Simulation summary

Within CCSD(T)//ωB97X-D3(BJ), the protonolysis reaction MoOCl4(g) + PH3(g) → MoO(PH2)Cl3(g) + HCl(g) (remark: the same calculation in ωB97M-V missed its lab check on activation energies; its basis overbinds saddles with such heavy atoms, so the barrier is probably too low) is found to have a ΔH‡(298 K) relative to separated reactants on the singlet surface of 56.6 kJ mol⁻¹.

Within r²SCAN, an In atom (bonded to 6 O; 3.21 Å from the defect) at an O vacancy holding one H (charge -1; as H on metal; the missing O was bonded to 3 In and 1 Zn; nearest metals In at 1.6 Å, In at 2.0 Å, Zn at 2.1 Å, In at 2.7 Å and In at 3.4 Å) in amorphous multicomponent oxide with In, Ga and Zn cations in a mole ratio of 5:1:3 (remark: such values missed their lab check, which had only other elements; a learned potential made the glass; it may ionize in a larger cell; metals trap two of the electrons, and in HSE06 such forms are almost never as stable as charge +1) is found to have a C_Q(¹¹⁵In) of -184 MHz and an asymmetry ηQ of the quadrupole coupling tensor of 0.15.

Within ωB97M-V/SMD//B3LYP-D4, the Si–O bond-breaking reaction in the etching of SiO2 by aqueous HF2⁻ with NH4⁺, modeled by the Si(OSiH3)2(OH)-OH cluster (associative mechanism, not the lowest pathway located, 3 additional explicit waters, preformed etchant complex at 1 mol/L) (remark: this method missed its lab check) is found to have a Gibbs free energy barrier at 25 °C (largest rise from the reactants or any preceding minimum) of 61.7 kJ mol⁻¹.

SiH2Cl2* dissociation into SiH2Cl* and Cl* on Si-terminated TaSi2(10-12) with 6.5 preadsorbed I atoms per nm² (1.53 nm² surface supercell) was studied in rev-vdW-DF2 (remark: not checked against measurements; the surface itself rearranges; an adsorbed state may be short-lived; it may split as it lands; the search may have missed a lower arrangement of the layer), where its surface reaction energy ΔE, each adsorbate in its own cell equals 1.26 eV.

AlCl3 adsorbed on the mixed aluminum/scandium-terminated (111) face of Al3Sc already covered with 5.2 iodine atoms per square nanometer (1.16 nm² surface supercell) was studied in rev-vdW-DF2, where its total net Bader charge summed over the adsorbate atoms equals -0.12 e, its ΔΦ (after minus before adsorption) equals 0.92 eV and its highest harmonic vibrational frequency of the adsorbate equals 541 cm⁻¹.

HfCp(NMe2)3 adsorbed on fluorinated bixbyite In2O3(111), with 3.4 bridging F per nm² (molecular adsorption, coverage 0.56 nm⁻²) was studied in ωB97M-V//r²SCAN+rVV10 (remark: not checked against measurements; a bond of the surface opens), where its adsorption energy E_ads (negative = exothermic) equals -2.79 eV.

Within RPBE//r²SCAN+rVV10, the reaction Sc(NMe2)2* + F* + Ga(NMe2)3(g) → Sc(NMe2)3* + GaF(NMe2)2(g) at a top Sc atom (originally bonded to 6 F) on ScF3(100) surface at a six-coordinate site (surface unit cell of 1.62 nm²) (remark: not checked against measurements; a state may be metastable) is found to have an energy change on ligand uptake of 1.91 eV.

Within HSE06 on r²SCAN geometries, an In atom (bonded to 6 O; to 5 O without the defect; 2.66 Å from the defect) at interstitial H (charge +1; as a hydroxyl; nearest metals Zn at 2.3 Å, Zn at 2.5 Å, In at 2.7 Å, In at 2.7 Å and In at 2.7 Å) in amorphous indium-zinc oxide (1:2 In:Zn) (remark: such values missed their lab check, which had only other elements; a learned potential made the glass) is found to have a C_Q(¹¹⁵In) of 298 MHz.

Within optB88-vdW//rev-vdW-DF2, atomic H adsorbed on Ni/Si-terminated NiSi(111) precovered with 2.6 PF3 per nm² (1.16 nm² cell) (remark: the same calculation in rev-vdW-DF2 missed its lab check on clean surfaces) is found to have an E_f [reference species: H2(g)] of -0.76 eV and a weakening of adsorption relative to the clean surface (positive if weaker) of -0.15 eV.

Within rev-vdW-DF2 with HSE06 band edges, B replacing Al in Al3GaP4 in No. 215 (atomically ordered alloy, each species in equilibrium with its pure elemental phase) (remark: not checked against measurements) is found to have a defect formation enthalpy with the Fermi energy at midgap of 1.61 eV and a defect charge state q (EF at midgap) of 0.00 e.

Co replacing Mg in MgO (charge -1, spin 1, about Oh symmetry, nucleus: Co with 6 O at 2.21 Å, part of the defect and with the most spin) was studied in DD-PBE0 on HSE06 geometries (remark: not checked against measurements), where its cobalt-59 electric quadrupole coupling constant eQV_zz/h equals 0.00 MHz.

the splitting of surface-bound AlF into adsorbed aluminum and fluorine atoms on Rh(100) was studied in RPBE//rev-vdW-DF2 (remark: this method puts whole depositions too far uphill), where its surface reaction energy ΔE, each adsorbate in its own cell equals 1.88 eV.

The complex formed by C on the Si site and F replacing C in 4H-CSi (4H polytype, charge +2, spin 1/2, on the hexagonal site of Si and the quasi-cubic site of C, about Cs symmetry, nucleus: C with 1 C at 1.56 Å and 3 Si at 1.92 to 1.94 Å, 1.56 Å from the atom with the most spin, mean of 2 alike) was studied in PBEsol on HSE06 geometries, where its ¹³C Fermi contact term a equals -13.1 MHz, its dipolar part of the ¹³C hyperfine interaction, (A∥ − A_iso)/2 equals 2.21 MHz and its spin-up minus spin-down electron count in the atom's Voronoi cell equals 0.027 electrons.

Within harmonic transition-state theory on optB88-vdW//rev-vdW-DF2, the reaction MoHCp(CO)3* → MoHCp(CO)2* + CO* on Mo(110) precovered with 11.4 O per nm² (1.75 nm² surface supercell) (remark: the same calculation in rev-vdW-DF2 missed its lab check on clean surfaces' barriers; the layer has a lower arrangement that the search missed; may be too fast, as any rise to the separated fragments isn't counted) is found to have a log10 of the reactive uptake coefficient at 300 °C, excluding site blocking by the layer of 0.0.

breakdown of RuH2(PF3)4* into RuH2(PF3)3* and PF3* on an Ru(0001) surface carrying a preadsorbed O layer of 7.5 atoms per nm² (1.59 nm² surface supercell) was studied in optB88-vdW//rev-vdW-DF2 (remark: the same calculation in rev-vdW-DF2 missed its lab check on clean surfaces' barriers; an earlier saddle may be higher; further bonds break past the saddle), where its transition-state level on the energy profile, with the gas-phase reactant as zero equals -0.94 eV.

A surface F atom (bonded to Hf; 0.9 Å above the adsorbate-free surface's top heavy atom) beside reacted F2 (split into 2 × F (on Hf)) on fluorinated monoclinic HfO2(001), with 7.6 bridging F per nm² (coverage 0.95 per nm²) was studied in HSE06 ΔSCF on r²SCAN+rVV10 geometries (remark: its lab check passed, but had no case like this; one of several forms of this termination; the surface is metastable, as it has a lower form; other products may be lower), where its F 1s core-level binding energy (CLBE, from the surface's pre-adsorption vacuum level, aligned to one measured peak) equals 690.35 eV.